DFT results

At the r²SCAN+rVV10 level, Fd-3m ScNi2(111) on P6/mmm YGa2(0001) shows a work of separation (WoS) of 3.29 J/m², a closest atomic contact across the interface of 2.41 Å and a Φ(film) − Φ(substrate) of 0.40 eV.

According to r²SCAN+rVV10, I-42d CdSnAs2(110) on F-43m BAs(110) has a work of separation (WoS) of 1.15 J/m², a closest atomic contact across the interface of 2.06 Å and a potential step due to the interface dipole of -0.49 eV.

At the r²SCAN+rVV10 level, F-43m AlAs(110) on an Aem2 Bi₂TeO₅(100) substrate shows a work of separation (WoS) of 0.87 J/m², a closest atomic contact across the interface of 1.80 Å and a potential step due to the interface dipole of 1.49 eV.

At the r²SCAN+rVV10 level, Pbca PdS₂(001) on a P-4m2 InGaP₂(001) [zincblende (100)] substrate shows a work of separation (WoS) of 0.60 J/m², a closest atomic contact across the interface of 2.84 Å and a potential step due to the interface dipole of 0.19 eV.